a-SiO2 (4.1 OH/nm²), reaction [C5H9O2]* + Ru(tmm)(CO)3 → [C5H9O2]Ru(tmm)(CO)2* + CO (Ru(tmm)(CO)3 = tricarbonyl(trimethylenemethane)ruthenium) at a full inhibitor layer of pivalic acid (bound by tBuCOOH + OH* → C5H9O2* + H2O; 2.8 per nm²), less one molecule per cell,, supercell area 1.45 nm², p_gas = 10 Pa / transition-state theory on HSE06-D3(BJ)//r²SCAN+rVV10 (remark: not checked against measurements; an unconfirmed saddle; one patch of a glass that a learned potential made; the slab has a lower form; with estimated vibrations) / Arrhenius activation energy for reaction from the adsorbed state (250 °C) 1.78 eV / log10 of the forward rate constant from the adsorbed state (s⁻¹) at 250 °C -4.3 / log10 of the back-reaction rate constant in s⁻¹ at 250 °C 10.8 / log10 of the reactive sticking probability at 250 °C -15.7